Computed values

Ag2C2MgO6 in R-3, No. 148 by DFT-PBEsol -> mass density 4.985 g/cm3, average nearest-neighbor distance ⟨dNN⟩ 1.559 Å, lattice parameter a 4.952 Å, lattice parameter c 16.95 Å, average distance from the Ag site to its 6 nearest neighbors 2.523 Å
CsS6W2 in Fd-3m, No. 227 by DFT-PBE -> mass density 4.591 g/cm3, average nearest-neighbor distance ⟨dNN⟩ 2.544 Å, lattice parameter a 12.61 Å, average distance from the S site to its 2 nearest neighbors 2.373 Å
Au2AgPd in P-6m2 by DFT-PBE -> mass density 14.68 g/cm3, average nearest-neighbor distance ⟨dNN⟩ 2.872 Å, lattice parameter a 2.897 Å, lattice parameter c 9.466 Å, average distance from the Pd site to its 12 nearest neighbors 2.881 Å
Ta3MoC4 in Pm-3m by DFT-PBE -> mass density 12.91 g/cm3, average nearest-neighbor distance ⟨dNN⟩ 2.227 Å, lattice parameter a 4.453 Å, average distance from the Mo site to its 6 nearest neighbors 2.227 Å
AlGa2O6Y in Cm, No. 8 by DFT-PBEsol -> mass density 5.063 g/cm3, average nearest-neighbor distance ⟨dNN⟩ 1.892 Å, lattice parameter a 12.44 Å, unit-cell parameter b 3.165 Å, lattice parameter c 5.986 Å, cell angle beta (conventional cell) 102.1 °
CaO6Sc2Sn in R3, No. 146 by DFT-PBE -> mass density 4.466 g/cm3, average nearest-neighbor distance ⟨dNN⟩ 2.095 Å, lattice parameter a 5.499 Å, lattice parameter c 14.68 Å, average distance from the Ca site to its 3 nearest neighbors 2.285 Å
half-Heusler GePtTi, +2.4% strain applied along the [001] axis by DFT-PBE -> mass density 9.709 g/cm3, average nearest-neighbor distance ⟨dNN⟩ 2.598 Å, minimum first-shell coordination distance d_min of Ti 2.598 Å, longest Ti bond length in the first coordination shell 2.598 Å, mean transverse strain ε_trans -0.903 %
Al4AsP2Sb in Amm2, No. 38 by DFT-PBE -> mass density 3.219 g/cm3, average nearest-neighbor distance ⟨dNN⟩ 2.447 Å, lattice parameter a 4.057 Å, unit-cell parameter b 8.117 Å, lattice parameter c 11.48 Å, average distance from the Al site to its 4 nearest neighbors 2.488 Å
ordered In0.25Ga0.75As in R3m, No. 160 by DFT-PBE -> mass density 5.131 g/cm3, average nearest-neighbor distance ⟨dNN⟩ 2.508 Å, lattice parameter a 4.145 Å, lattice parameter c 40.70 Å, average distance from the As site to its 4 nearest neighbors 2.541 Å
MnO2Zn in P-6m2, No. 187 by DFT-PBEsol (remark: not the ground state) -> mass density 5.302 g/cm3, average nearest-neighbor distance ⟨dNN⟩ 2.051 Å, lattice parameter a 3.553 Å, lattice parameter c 4.365 Å, average distance from the O site to its 5 nearest neighbors 2.104 Å
CGe9 in R3m, No. 160 by DFT-PBEsol -> mass density 5.352 g/cm3, average nearest-neighbor distance ⟨dNN⟩ 2.313 Å, lattice parameter a 3.876 Å, lattice parameter c 47.62 Å, average distance from the C site to its 4 nearest neighbors 2.222 Å
layered perovskite O4RuSr2 in I4/mmm, No. 139 by DFT-PBEsol -> mass density 6.048 g/cm3, average nearest-neighbor distance ⟨dNN⟩ 2.103 Å, lattice parameter a 3.833 Å, lattice parameter c 12.72 Å, average distance from the Sr site to its 7 nearest neighbors 2.654 Å; vs experimental value: density 5.911 g/cm³ (K2NiF4 type), a = 3.87, c = 12.74 Å (K2NiF4 type)
AgGaOSe in Pm by DFT-PBEsol -> mass density 6.186 g/cm3, average nearest-neighbor distance ⟨dNN⟩ 2.130 Å, lattice parameter a 4.375 Å, unit-cell parameter b 3.488 Å, lattice parameter c 9.631 Å, cell angle beta (conventional cell) 95.39 °
ordered Mo0.5W0.5Co3 in P-6m2, No. 187 by DFT-PBE -> mass density 11.36 g/cm3, average nearest-neighbor distance ⟨dNN⟩ 2.502 Å, lattice parameter a 5.110 Å, lattice parameter c 4.094 Å, average distance from the Mo site to its 12 nearest neighbors 2.549 Å
Ce2O6ZnZr in Fm-3m, No. 225 by DFT-PBE -> mass density 6.606 g/cm3, average nearest-neighbor distance ⟨dNN⟩ 2.192 Å, lattice parameter a 8.122 Å, average distance from the Zn site to its 6 nearest neighbors 2.019 Å
Sb2Th in P4/nmm, No. 129 by DFT-r2SCAN -> mass density 8.833 g/cm3, average nearest-neighbor distance ⟨dNN⟩ 3.192 Å, lattice parameter a 4.413 Å, lattice parameter c 9.180 Å, mean first-shell distance ⟨R⟩ for the Sb site 3.240 Å; vs experimental value: a = 4.34, c = 9.15 Å (C38)